Relaxed structures from a DFT study of an ordered monolayer of the carboxylic acid C12H25NO2 (R-COOH → RCOO* + ½ H2, R = 11-aminoundecyl) on bare Mo(110)

They can include metastable forms, forms that only their symmetry keeps from distorting, and reference structures, such as a clean host or a free molecule. Many lattices were held, and may come from another functional. Learned potentials proposed many of the starting structures, and made any amorphous part.

A slab (12 C, 24 H, 12 Mo, 1 N and 2 O atoms), relaxed in rev-vdW-DF2 with the first 6 atoms held:
51
Lattice="0.9076 5.1342 0 -3.6304 2.5671 0 0 0 42" pbc="T T F"
Mo -1.815 1.284 1
Mo -2.723 3.851 1
Mo 0 3.851 1
Mo 0 0 3.223
Mo -0.908 2.567 3.223
Mo -1.815 5.134 3.223
Mo -2.709 3.856 5.437
Mo -0.921 6.407 5.436
Mo 0 3.85 5.473
Mo -0.013 0.013 7.542
Mo -0.843 2.548 7.59
Mo -1.798 5.164 7.802
O -1.061 3.748 9.34
O -2.374 6.6 9.335
C 0.176 3.218 9.625
H -0.909 0.791 10.805
C 0.312 2.573 10.985
H -2.364 4.592 11.002
H -1.787 2.207 11.391
C -0.822 1.674 11.466
H 0.428 3.421 11.691
C -0.564 1.241 12.913
H -3.24 3.246 12.961
H -0.93 4.616 12.957
H -0.403 2.145 13.533
C -0.766 5.539 13.547
H -1.721 6.098 13.499
C -0.472 5.17 15.002
H -1.707 3.392 15.088
H 0.491 4.625 15.057
H -1.229 0.965 15.588
H -2.534 4.869 15.59
C -1.567 4.331 15.659
C -1.279 3.998 17.123
H -2.483 2.204 17.221
H -0.309 3.468 17.197
H -3.343 3.672 17.691
H -1.148 4.94 17.692
C -2.369 3.153 17.782
C -2.097 2.844 19.255
H -2.284 6.103 19.331
H -1.099 2.374 19.357
H -2.057 3.79 19.829
H 0.384 4.958 19.76
C -2.245 7.064 19.877
C -1.997 6.783 21.354
H -0.983 6.359 21.483
H -0.295 3.565 21.695
H -2.921 2.616 21.902
N -2.97 5.798 21.861
H -2.873 5.685 22.873

A slab (12 C, 24 H, 12 Mo, 1 N and 2 O atoms), relaxed in rev-vdW-DF2 with the first 6 atoms held:
51
Lattice="0.9076 5.1342 0 -3.6304 2.5671 0 0 0 42" pbc="T T F"
Mo -1.815 1.284 1
Mo -2.723 3.851 1
Mo 0 3.851 1
Mo 0 0 3.223
Mo -0.908 2.567 3.223
Mo -1.815 5.134 3.223
Mo -2.71 3.858 5.438
Mo -0.921 6.405 5.434
Mo 0.001 3.853 5.473
Mo -0.853 2.552 7.571
Mo 0.893 5.139 7.554
Mo -1.792 5.169 7.802
O -1.08 3.725 9.349
O -2.401 6.567 9.376
C 0.147 3.184 9.621
H -3.175 3.833 10.549
C 0.259 2.305 10.86
H -1.864 2.09 11.224
H -2.461 5.197 11.397
C -0.949 2.311 11.799
H -1.086 3.313 12.246
H 0.255 5.401 12.414
C -0.761 1.26 12.895
H 0.197 1.439 13.422
H -1.949 6.163 13.404
C -0.985 6.334 13.921
H -1.992 2.183 14.422
H -0.653 4.266 14.462
C -0.768 5.244 14.971
H -2.85 4.955 15.494
H 0.195 5.424 15.488
C -1.887 5.146 16.007
H -1.517 3.082 16.546
H -2.007 6.124 16.514
C -1.644 4.059 17.054
H -0.086 1.164 17.581
H -0.681 4.254 17.565
C -2.758 3.945 18.094
H -2.315 1.901 18.646
H -2.899 4.924 18.592
C -2.495 2.871 19.15
H -0.04 5.026 19.615
H -1.566 3.111 19.701
C -0.012 0.147 20.148
H -0.197 1.118 20.65
H -2.253 5.814 20.713
C -2.463 6.782 21.202
H -2.45 1.931 21.757
N -0.01 4.028 22.07
H -0.235 4.908 22.544
H 0.194 3.343 22.803

A slab (12 C, 24 H, 12 Mo, 1 N and 2 O atoms), relaxed in rev-vdW-DF2 with the first 6 atoms held:
51
Lattice="0.9076 5.1342 0 -3.6304 2.5671 0 0 0 42" pbc="T T F"
Mo -1.815 1.284 1
Mo -2.723 3.851 1
Mo 0 3.851 1
Mo 0 0 3.223
Mo -0.908 2.567 3.223
Mo -1.815 5.134 3.223
Mo -2.723 3.85 5.415
Mo 0.001 3.85 5.469
Mo -0.909 6.418 5.467
Mo -0.907 2.566 7.529
Mo -0.008 0.013 7.671
Mo -1.808 5.12 7.677
O -2.014 5.322 9.78
O -2.525 7.512 9.755
C -2.28 6.421 10.38
H -2.056 3.164 11.916
C -2.301 6.469 11.882
H -1.1 1.709 12.249
H 0.36 4.342 12.182
H -2.256 5.443 12.281
C -2.072 2.198 12.455
C -2.252 2.43 13.956
H -3.229 2.925 14.125
H -1.058 4.232 14.065
H -0.173 2.759 14.478
H -1.413 6.588 14.477
C -1.15 3.267 14.602
C -1.4 3.542 16.085
H -2.376 4.054 16.201
H -0.195 5.337 16.193
H -1.502 2.581 16.626
H 0.666 3.864 16.65
C -0.309 4.383 16.746
C -0.583 4.684 18.219
H -0.3 1.351 18.32
H -1.559 5.199 18.312
H -3.058 2.455 18.785
H -0.695 3.731 18.773
C -0.406 0.4 18.878
C -0.68 0.705 20.351
H 0.408 2.584 20.418
H -0.774 6.302 20.452
H -2.259 3.736 20.867
H 0.194 4.894 20.926
C -3.262 4.195 20.972
C 0.107 1.922 22.444
H -0.908 2.345 22.56
H -1.6 5.146 22.8
N -2.557 5.483 22.947
H 0.122 0.962 23.003
H -2.667 5.613 23.956

A slab (12 C, 24 H, 12 Mo, 1 N and 2 O atoms), relaxed in rev-vdW-DF2 with the first 6 atoms held:
51
Lattice="0.9076 5.1342 0 -3.6304 2.5671 0 0 0 42" pbc="T T F"
Mo -1.815 1.284 1
Mo -2.723 3.851 1
Mo 0 3.851 1
Mo 0 0 3.223
Mo -0.908 2.567 3.223
Mo -1.815 5.134 3.223
Mo -0.908 6.417 5.415
Mo -2.724 3.851 5.47
Mo 0.001 3.85 5.47
Mo -3.629 2.567 7.532
Mo -0.922 2.565 7.672
Mo -1.8 5.131 7.671
O -0.66 2.459 9.756
O -2.061 5.304 9.774
C 0.443 2.671 10.373
H -2.927 2.075 11.879
C 0.38 2.867 11.866
H -0.596 3.33 12.089
H -3.28 4.431 12.338
H -1.147 5.741 12.304
C -2.109 6.266 12.451
C -2.343 6.56 13.934
H -2.022 3.207 14.036
H 0.319 4.519 14.05
H -1.181 1.727 14.503
H -2.458 5.606 14.486
C -2.149 2.257 14.591
C -2.429 2.568 16.062
H -3.397 3.1 16.145
H -1.193 4.343 16.165
H -1.655 6.754 16.62
H -0.37 2.863 16.665
C -1.336 3.401 16.732
C -1.634 3.732 18.195
H -2.6 4.269 18.26
H -0.391 5.503 18.285
H -1.777 2.792 18.763
H 0.423 4.025 18.801
C -0.541 4.568 18.861
C -0.835 4.915 20.321
H -0.462 1.526 20.406
H -1.788 5.478 20.376
H -3.304 2.598 20.924
H -1.007 3.986 20.899
C -0.626 0.591 20.979
C -0.903 0.939 22.437
H -1.823 1.559 22.501
H -3.161 5.038 22.549
N 0.273 1.592 23.039
H -0.195 5.146 23.004
H 0.075 1.85 24.009

A slab (24 C, 48 H, 28 Mo, 2 N and 4 O atoms), relaxed in rev-vdW-DF2 with the first 14 atoms held:
106
Lattice="-9.076 2.5671 0 -0.9076 -5.1342 0 0 0 42" pbc="T T F"
Mo -2.723 -3.851 1
Mo -9.076 -1.284 1
Mo -6.353 -1.284 1
Mo -3.63 -1.284 1
Mo -0.908 -1.284 1
Mo -7.261 1.283 1
Mo -4.538 1.284 1
Mo -7.261 -2.567 3.223
Mo -4.538 -2.567 3.223
Mo -1.815 -2.567 3.223
Mo -8.168 0 3.223
Mo -5.446 0 3.223
Mo -2.723 0 3.223
Mo 0 0 3.223
Mo -2.722 -3.847 5.422
Mo -9.105 -1.293 5.433
Mo -4.551 1.271 5.445
Mo -6.341 -1.266 5.456
Mo -3.631 -1.279 5.478
Mo -0.906 -1.296 5.478
Mo -7.245 1.271 5.471
Mo -7.26 -2.56 7.555
Mo -4.489 -2.561 7.611
Mo -9.948 -2.54 7.628
Mo -8.135 -0.045 7.609
Mo -2.688 0.052 7.562
Mo -1.839 -2.568 7.703
Mo -5.379 0.046 7.792
O -2.248 -1.167 9.31
O -8.409 1.295 9.282
O -6.075 1.418 9.345
O -4.587 -1.376 9.374
C -3.353 -1.97 9.576
C -7.216 0.666 9.573
H -8.811 -1.445 10.37
H -3.818 0.89 10.584
H -2.323 -3.432 10.733
H -6.335 -0.833 10.779
C -3.183 -2.75 10.868
C -7.171 -0.118 10.859
C -8.453 -0.849 11.233
C -4.395 -3.532 11.362
H -5.243 -2.841 11.519
H -9.25 -0.119 11.459
H -2.875 -2.009 11.636
H -6.896 0.593 11.662
H -7.442 -2.514 12.149
H -9.022 2.091 12.077
C -8.214 -1.769 12.426
H -4.822 -0.547 12.492
H -2.378 0.108 12.466
C -3.18 0.847 12.659
C -9.466 -2.487 12.917
H -1.139 -4.305 13.237
H -7.781 -1.187 13.261
C -4.395 0.134 13.252
H -3.677 -3.582 13.411
H -5.184 0.88 13.473
H -0.965 -2.087 13.823
H -7.541 0.929 13.752
C -8.27 1.696 14.077
H -5.813 -1.962 14.335
H -3.335 -1.44 14.291
C -4.093 -0.668 14.519
C -0.435 -1.555 14.639
H -8.675 -2.877 14.888
H -1.14 -0.785 15.007
C -5.331 -1.339 15.114
H -3.631 -0.006 15.279
H -8.524 -0.76 15.39
H -6.073 -0.562 15.385
H -1.96 -3.662 15.571
C -9.201 0.03 15.767
H -6.809 -3.433 16.142
H -4.324 -3.005 16.051
C -5.038 -2.21 16.336
C -1.371 -3.175 16.375
H -8.636 0.553 16.561
H -2.023 -2.385 16.791
C -6.294 -2.847 16.929
H -9.528 -2.448 17.047
H -4.524 -1.612 17.114
H -7.004 -2.054 17.234
H -2.05 -0.117 17.296
C -1.068 -4.199 17.468
H -4.421 0.568 17.82
H -6.909 0.186 17.928
C -1.433 0.357 18.083
C -5.111 1.377 18.125
H -9.523 -1.167 18.258
H -2.944 -3.948 18.499
C -6.385 0.769 18.707
H -0.568 -1.504 18.763
H -5.488 -3.18 18.908
H -7.067 1.586 19.011
C -1.169 -0.673 19.174
H -5.459 -0.968 19.593
N -2.437 -1.24 19.662
C -6.128 -0.144 19.899
H -0.554 -0.2 19.972
H -3.026 -0.501 20.056
H -2.27 -1.919 20.41
N -7.387 -0.74 20.374
H -8.029 -0.001 20.68
H -5.59 0.435 20.684
H -7.223 -1.343 21.184

A slab (24 C, 48 H, 28 Mo, 2 N and 4 O atoms), relaxed in rev-vdW-DF2 with the first 14 atoms held:
106
Lattice="-9.076 2.5671 0 -0.9076 -5.1342 0 0 0 42" pbc="T T F"
Mo -2.723 -3.851 1
Mo -9.076 -1.284 1
Mo -6.353 -1.284 1
Mo -3.63 -1.284 1
Mo -0.908 -1.284 1
Mo -7.261 1.283 1
Mo -4.538 1.284 1
Mo -7.261 -2.567 3.223
Mo -4.538 -2.567 3.223
Mo -1.815 -2.567 3.223
Mo -8.168 0 3.223
Mo -5.446 0 3.223
Mo -2.723 0 3.223
Mo 0 0 3.223
Mo -2.729 -3.854 5.423
Mo -5.416 -3.843 5.441
Mo -9.063 -1.264 5.441
Mo -6.366 -1.273 5.47
Mo -3.633 -1.271 5.479
Mo -0.909 -1.289 5.479
Mo -7.268 1.27 5.451
Mo -7.26 -2.581 7.548
Mo -4.574 -2.595 7.632
Mo -1.858 -2.6 7.567
Mo -5.495 0.027 7.617
Mo -0.047 0.009 7.575
Mo -2.704 -0.015 7.715
Mo -8.211 -0.042 7.802
O -5.258 -1.304 9.297
O -8.949 1.404 9.336
O -7.59 -1.448 9.359
O -2.211 -1.376 9.361
C -6.462 -0.685 9.59
C -1.106 -0.57 9.558
H -3.891 -3.806 10.342
H -1.33 -3.999 10.649
H -6.488 1.212 10.622
C -1.126 0.298 10.804
C -6.464 0.137 10.874
C -3.414 -4.323 11.203
H -8.577 -0.097 11.248
H -3.157 -0.053 11.436
H -5.497 -0.047 11.376
H -0.71 -0.313 11.629
C -7.633 -0.171 11.814
H -2.875 -2.422 12.082
H -5.396 -2.658 12.242
H -7.57 -1.214 12.177
C -3.352 -3.37 12.398
H -7.576 1.838 12.578
C -4.724 -3.086 13.013
C -7.671 0.811 12.982
H -0.752 -1.746 13.138
H -2.693 -3.803 13.178
H -4.275 1.085 13.314
H -6.792 0.663 13.638
C -8.952 0.734 13.81
H -4.353 -1.148 13.913
C -4.675 -2.16 14.231
H -6.806 -1.762 14.263
H -9.042 -0.262 14.283
H -9.712 -2.331 14.395
H -2.088 -0.442 14.841
H -3.895 -2.519 14.932
C -9.022 1.827 14.874
C -6.01 -2.065 14.971
H -6.296 -3.075 15.328
C -1.294 -0.646 15.586
H -8.217 1.673 15.619
H -5.732 -0.085 15.799
H -1.548 -1.627 16.035
H -1.952 -3.73 16.217
C -5.996 -1.101 16.157
H -8.14 -0.811 16.18
H -3.453 0.798 16.614
C -2.228 -4.703 16.669
H -5.192 -1.39 16.862
C -7.332 -1.04 16.899
H -7.571 -2.042 17.307
H -1.443 -4.918 17.42
C -2.673 0.564 17.366
H -7.101 0.983 17.617
H -2.961 -0.416 17.795
H -3.354 -2.526 18.022
H -0.427 -2.264 17.982
C -7.362 -0.011 18.03
H -5.751 -3.243 18.436
C -3.603 -3.51 18.467
C -8.718 0.074 18.73
H -6.574 -0.244 18.771
H -2.803 -3.717 19.205
C -4.951 -3.425 19.181
H -8.991 -0.906 19.164
H -8.451 2.104 19.404
H -4.281 0.74 19.656
H -4.748 -1.363 19.777
H -1.718 -1.112 19.799
C -8.759 1.124 19.835
C -5.006 -2.338 20.249
H -7.057 -2.119 20.248
N -1.005 -1.411 20.472
H -8.01 0.88 20.61
N -6.313 -2.338 20.918
H -4.231 -2.529 21.012
H -1.024 -0.733 21.238
H -6.351 -1.618 21.643

A slab (24 C, 48 H, 28 Mo, 2 N and 4 O atoms), relaxed in rev-vdW-DF2 with the first 14 atoms held:
106
Lattice="0 7.7012 0 -6.3532 2.5671 0 0 0 42" pbc="T T F"
Mo -1.815 1.284 1
Mo -5.446 3.851 1
Mo -2.723 3.851 1
Mo 0 3.851 1
Mo -3.63 6.418 1
Mo -0.908 6.418 1
Mo -4.538 8.985 1
Mo 0 0 3.223
Mo -3.63 2.567 3.223
Mo -0.908 2.567 3.223
Mo -4.538 5.134 3.223
Mo -1.815 5.134 3.223
Mo -5.446 7.701 3.223
Mo -2.723 7.701 3.223
Mo -1.776 1.283 5.438
Mo -5.478 3.842 5.422
Mo -6.341 6.439 5.442
Mo -2.726 3.853 5.469
Mo -3.637 6.417 5.464
Mo -0.893 6.39 5.47
Mo -4.552 8.997 5.469
Mo -3.701 2.575 7.522
Mo -2.689 7.718 7.499
Mo -0.949 2.58 7.633
Mo -4.601 5.139 7.621
Mo -1.793 5.116 7.651
Mo -5.426 7.744 7.71
Mo -6.338 10.259 7.742
O -3.221 5.367 9.267
O -3.898 7.615 9.298
C -4.215 6.289 9.562
O -1.339 2.33 9.686
O -0.567 7.926 9.789
C -1.2 1.214 10.304
H -0.387 4.473 10.611
C -4.833 6.063 10.924
H -5.232 5.035 10.962
H -3.743 1.99 11.13
H -5.472 8.106 11.232
C -5.891 7.087 11.32
C -1.86 1.062 11.647
H -3.996 6.096 11.655
H -2.246 7.731 11.709
H -2.548 3.109 11.789
C -2.961 2.092 11.906
H -1.074 1.134 12.425
H -1.924 5.322 12.461
C -0.043 4.301 12.746
H -0.477 3.288 12.841
H -5.427 2.968 12.874
H -0.625 6.35 13.076
C -1.073 5.343 13.172
C -3.576 1.937 13.295
H -5.54 6.893 13.45
H -4.041 8.638 13.391
H -4.149 4.013 13.505
C -4.61 3.013 13.621
H -2.773 1.968 14.058
H -3.441 6.229 14.305
C -1.59 5.152 14.597
H -0.671 1.399 14.707
H -2.055 4.152 14.693
H -2.118 7.224 14.922
C -5.182 2.875 15.033
C -2.59 6.227 15.017
H -5.669 9.587 15.139
H -5.693 4.964 15.298
H -0.734 5.153 15.301
C -6.173 3.973 15.416
H -4.346 2.875 15.76
H -4.969 7.136 16.103
C -3.125 6.054 16.438
H -2.217 2.308 16.528
H -3.6 5.059 16.535
H -3.647 8.133 16.719
C -0.352 1.26 16.843
C -4.127 7.14 16.825
H -0.819 7.965 16.964
H -0.907 3.34 17.105
C -1.362 2.339 17.232
H -2.284 6.063 17.158
H -5.858 3.847 17.556
H -0.161 5.531 17.854
C -4.682 7.002 18.244
H -3.811 3.1 18.304
H -5.174 6.015 18.349
H -5.186 9.095 18.454
C -5.678 8.112 18.579
C -1.881 2.188 18.662
H -2.278 1.164 18.8
H -2.579 4.236 18.873
C -2.966 3.207 19.01
H -3.84 7.014 18.965
H -1.032 2.275 19.368
C -6.256 8.032 19.987
H -0.482 4.53 20.098
N -0.807 6.6 20.223
H -0.274 7.479 20.176
H -4.512 4.851 20.341
C -3.499 3.058 20.43
H -3.777 2.004 20.611
N -4.706 3.884 20.621
H -5.416 7.973 20.717
H -2.684 3.299 21.148
H -1.213 6.551 21.161
H -4.97 3.916 21.609

A slab (24 C, 48 H, 28 Mo, 2 N and 4 O atoms), relaxed in rev-vdW-DF2 with the first 14 atoms held:
106
Lattice="4.538 10.2683 0 -3.6304 2.5671 0 0 0 42" pbc="T T F"
Mo -1.815 1.284 1
Mo -2.723 3.851 1
Mo 0 3.851 1
Mo -0.908 6.418 1
Mo 1.815 6.418 1
Mo 0.908 8.985 1
Mo 3.63 8.985 1
Mo 0 0 3.223
Mo -0.908 2.567 3.223
Mo -1.815 5.134 3.223
Mo 0.908 5.134 3.223
Mo 0 7.701 3.223
Mo 2.723 7.701 3.223
Mo 1.815 10.268 3.223
Mo -0.008 3.85 5.382
Mo 0.912 8.961 5.448
Mo -2.725 3.86 5.477
Mo -0.899 6.417 5.48
Mo 1.825 6.415 5.487
Mo 3.642 9.007 5.45
Mo 2.71 11.548 5.486
Mo -1.787 5.139 7.543
Mo -0.901 2.564 7.597
Mo 0.874 5.083 7.561
Mo 2.775 7.633 7.602
Mo 1.8 10.279 7.574
Mo -0.021 7.643 7.844
Mo 4.491 10.258 7.807
O -2.153 2.411 9.342
O 2.056 5.083 9.37
O 1.609 7.381 9.354
O 3.019 10.436 9.384
C -1.175 1.488 9.622
C 2.504 6.366 9.63
H -0.132 3.856 10.484
H 0.797 10.76 10.522
H -3.045 3.883 10.798
C -0.424 1.739 10.912
H 0.359 8.265 10.996
C -0.43 9.034 10.967
C 0.139 10.397 11.332
C -0.351 3.205 11.353
H 2.95 8.564 11.402
H -0.925 1.139 11.696
H -1.336 3.517 11.739
H 2.443 6.175 11.721
H -1.919 5.921 11.975
C 0.708 3.431 12.434
H 0.56 5.594 12.412
H -3.02 2.136 12.472
H 1.882 9.817 12.469
C 0.922 10.334 12.647
H 0.647 2.619 13.185
C 0.578 4.773 13.157
C 1.174 11.708 13.26
H 0.375 9.708 13.378
H 3.841 9.544 13.621
H -0.4 4.819 13.673
H -0.953 7.485 13.664
H -1.345 1.24 14.007
H 1.675 7.18 14.138
C 1.698 5.011 14.171
H -2.217 3.605 14.422
C 2.184 11.72 14.407
H 1.674 4.201 14.927
C 1.628 6.362 14.887
H 1.958 10.9 15.117
C -2.325 2.782 15.156
H 0.645 6.465 15.386
H 0.094 8.978 15.43
H -3.302 2.943 15.648
H -0.23 2.76 15.685
C 2.742 6.549 15.919
H 2.81 8.712 15.871
C -1.206 2.893 16.189
H -1.146 5.052 16.2
C 2.718 7.905 16.626
H -0.962 8.31 16.676
H -1.292 2.063 16.919
C -1.209 4.226 16.936
H 1.731 8.051 17.104
H 1.175 10.487 17.195
H 0.893 4.227 17.423
H -2.182 4.356 17.446
H 3.936 10.226 17.638
C 0.19 10.633 17.675
C -0.071 4.372 17.946
H -0.041 6.535 17.898
C 3.798 9.419 18.386
H 0.095 9.828 18.431
H -0.142 3.561 18.698
C -0.058 5.727 18.656
H 2.81 9.594 18.846
H 2.069 5.724 19.023
H 2.229 11.857 19.05
H -0.995 5.859 19.23
H -2.968 3.88 19.425
C 1.235 12.116 19.468
C 1.141 5.907 19.593
H 1.336 7.961 19.562
N -3.336 3.186 20.082
N 1.278 7.208 20.252
H 1.033 11.378 20.264
H 1.11 5.131 20.38
H 0.468 7.414 20.843
H -2.722 3.21 20.899

A slab (12 C, 24 H, 16 Mo, 1 N and 2 O atoms), relaxed in rev-vdW-DF2 with the first 8 atoms held:
55
Lattice="-5.4456 0 0 -0.9076 -5.1342 0 0 0 42" pbc="T T F"
Mo -5.446 -3.851 1
Mo -2.723 -3.851 1
Mo -3.63 -1.284 1
Mo -0.908 -1.284 1
Mo -4.538 -2.567 3.223
Mo -1.815 -2.567 3.223
Mo -2.723 0 3.223
Mo 0 0 3.223
Mo -3.601 -1.275 5.444
Mo -0.907 -1.296 5.432
Mo -5.457 -3.843 5.47
Mo -2.73 -3.836 5.48
Mo -4.57 -2.547 7.631
Mo -2.748 -0.055 7.62
Mo -0.078 -0.039 7.582
Mo -1.814 -2.585 7.7
O -4.426 -3.939 9.252
O -1.326 -3.912 9.34
C -5.585 -3.22 9.548
H -1.368 -0.865 10.292
C -5.503 -2.484 10.864
H -4.557 -1.913 10.866
H -2.163 -2.133 11.244
C -1.229 -1.55 11.152
H -5.42 -3.249 11.664
H -2.991 -4.109 11.784
H -5.445 -0.231 12.334
C -0.99 -0.723 12.413
C -2.956 -4.784 12.659
H -3.05 -0.12 12.722
H -0.926 -1.392 13.293
H -3.68 -2.16 13.352
C -2.684 -3.989 13.936
H -1.663 -3.558 13.883
H -4.71 -3.291 14.235
C -3.686 -2.869 14.202
H -2.67 -4.68 14.801
H -4.388 -0.265 14.922
C -3.413 -2.11 15.5
H -2.388 -1.688 15.465
H -5.438 -1.405 15.765
C -4.412 -0.985 15.763
H -3.419 -2.814 16.353
H -6.064 -3.544 16.477
H -4.061 -4.941 17.074
C -4.172 -0.24 17.076
H -1.681 -4.685 17.308
C -6.103 -4.266 17.317
H -4.194 -0.96 17.917
H -1.417 -1.791 18.047
C -5.894 -3.517 18.628
H -4.856 -3.121 18.658
N -1.486 -2.486 18.796
H -5.986 -4.226 19.471
H -1.353 -1.978 19.674

A slab (12 C, 24 H, 16 Mo, 1 N and 2 O atoms), relaxed in rev-vdW-DF2 with the first 8 atoms held:
55
Lattice="-5.4456 0 0 -0.9076 -5.1342 0 0 0 42" pbc="T T F"
Mo -5.446 -3.851 1
Mo -2.723 -3.851 1
Mo -3.63 -1.284 1
Mo -0.908 -1.284 1
Mo -4.538 -2.567 3.223
Mo -1.815 -2.567 3.223
Mo -2.723 0 3.223
Mo 0 0 3.223
Mo -3.631 -1.27 5.432
Mo -0.935 -1.292 5.445
Mo -5.433 -3.858 5.47
Mo -2.714 -3.865 5.481
Mo -4.46 -2.526 7.582
Mo -1.788 -2.514 7.621
Mo -5.414 -0.02 7.631
Mo -3.63 -5.119 7.698
O -4.124 -3.788 9.336
O -1.025 -3.767 9.254
C -5.309 -4.48 9.552
H -3.183 -1.708 10.304
H -5.423 -0.64 10.89
C -4.475 -0.073 10.873
C -3.303 -1.009 11.155
H -2.365 -0.428 11.22
H -5.453 -4.436 11.668
H -2.464 -3.584 11.809
H -4.516 -2.296 12.389
C -3.52 -1.812 12.435
C -2.466 -2.891 12.671
H -1.457 -2.431 12.694
H -3.556 -1.128 13.305
H -0.87 -0.391 13.399
H -3.734 -4.071 13.965
C -2.705 -3.657 13.972
C -1.715 -4.791 14.225
H -6.126 -4.392 14.196
H -2.676 -2.948 14.822
H -5.623 -2.267 14.972
H -2.077 -0.739 15.608
C -1.033 -0.371 15.558
H -4.473 -1.162 15.736
C -5.516 -1.532 15.793
H -1.841 -4.77 16.38
H -4.934 -4.164 16.516
C -5.711 -2.234 17.136
H -3.723 -3.06 17.198
H -1.316 -2.574 17.226
C -4.764 -3.419 17.314
H -5.535 -1.508 17.951
H -2.239 -0.035 18.399
C -4.898 -4.107 18.666
N -3.203 -0.216 18.695
H -5.958 -4.377 18.84
H -4.621 -3.383 19.463
H -3.156 -0.604 19.641

A slab (12 C, 24 H, 16 Mo, 1 N and 2 O atoms), relaxed in rev-vdW-DF2 with the first 8 atoms held:
55
Lattice="-5.4456 0 0 -0.9076 -5.1342 0 0 0 42" pbc="T T F"
Mo -5.446 -3.851 1
Mo -2.723 -3.851 1
Mo -3.63 -1.284 1
Mo -0.908 -1.284 1
Mo -4.538 -2.567 3.223
Mo -1.815 -2.567 3.223
Mo -2.723 0 3.223
Mo 0 0 3.223
Mo -5.455 -3.847 5.426
Mo -2.738 -3.861 5.456
Mo -3.621 -1.299 5.481
Mo -0.884 -1.3 5.477
Mo -6.269 -5.105 7.644
Mo -3.648 -5.039 7.58
Mo -1.71 -2.555 7.644
Mo -4.468 -2.593 7.694
O -1.586 -0.975 9.129
O -4.754 -1.276 9.338
C -0.555 -1.884 9.503
H -2.448 -3.711 10.254
C -0.721 -2.549 10.846
H -5.412 -3.355 10.887
C -2.107 -3.122 11.13
H -2.84 -2.303 11.249
H -0.442 -1.811 11.627
H -2.921 -0.06 11.793
H -1.355 -4.833 12.203
C -2.098 -4.027 12.361
C -3.457 -4.646 12.682
H -4.192 -3.842 12.879
H -1.739 -3.457 13.241
H -4.262 -1.595 13.366
H -1.775 -1.266 13.686
C -2.5 -0.454 13.885
C -3.856 -1.057 14.246
H -4.576 -0.243 14.459
H -3.008 -5.042 14.762
H -5.574 -3.126 14.925
H -3.091 -2.831 15.218
C -3.798 -2.009 15.441
C -5.162 -2.594 15.805
H -0.428 -1.777 16.027
H -3.371 -1.48 16.316
H -1.44 -4.686 16.439
H -4.412 -4.376 16.782
C -5.124 -3.555 16.993
C -1.054 -4.136 17.317
H -1.759 -3.304 17.507
H -4.727 -3.019 17.879
H -4.854 -0.755 18.341
C -1.046 -5.078 18.514
N -1.462 -0.562 18.694
H -3.084 -4.972 18.812
H -6.14 -4.517 19.41
H -1.484 -1.14 19.538

A slab (12 C, 24 H, 16 Mo, 1 N and 2 O atoms), relaxed in rev-vdW-DF2 with the first 8 atoms held:
55
Lattice="5.4456 0 0 -1.8152 5.1342 0 0 0 42" pbc="T T F"
Mo 0.908 1.284 1
Mo 3.63 1.284 1
Mo 0 3.851 1
Mo 2.723 3.851 1
Mo 0 0 3.223
Mo 2.723 0 3.223
Mo -0.908 2.567 3.223
Mo 1.815 2.567 3.223
Mo 2.738 3.847 5.414
Mo 0.893 1.292 5.467
Mo 3.619 1.269 5.452
Mo -0.007 3.854 5.487
Mo 5.369 0.013 7.622
Mo 2.674 0.053 7.641
Mo 1.938 2.638 7.564
Mo -0.851 2.533 7.72
O 1.212 0.286 9.287
O 0.639 2.567 9.315
C 0.248 1.259 9.543
H 3.295 2.329 10.285
H 4.415 0.058 10.755
C 4.935 1.029 10.834
C 3.945 2.143 11.168
H -0.952 3.086 11.343
H 0.236 0.925 11.647
H 1.468 3.18 11.883
H 2.487 0.886 12.147
C 3.066 1.804 12.371
C 2.111 2.936 12.752
H 2.697 3.852 12.963
H 3.706 1.554 13.24
H -0.367 3.983 13.493
H 0.654 1.69 13.765
C 1.239 2.609 13.965
C 0.285 3.74 14.356
H 0.869 4.659 14.558
H 1.889 2.365 14.828
H 3.271 4.801 15.105
H 4.271 2.498 15.361
C -0.584 3.411 15.571
C -1.527 4.548 15.968
H 0.875 0.324 16.192
H 0.069 3.154 16.428
H 3.237 0.442 16.664
H 2.463 3.297 16.979
C 3.037 4.223 17.175
C 3.892 0.224 17.528
H 4.478 1.143 17.721
H 3.689 4.01 18.046
H 0.634 4.122 18.56
C 1.199 5.056 18.737
N 2.041 1.004 18.954
H 2.526 1.898 19.071
H 1.855 4.868 19.617
H 1.499 0.844 19.806
